First-principles data

[DFT (LDA)] WNb3 (#10): softest optical mode frequency at q = 0 (negative if unstable) = 138.9 cm⁻¹